Simulation summary

When orthorhombic YOs2B2 (space group Fddd) is calculated with PBEsol, the E_form is -0.44 eV/atom.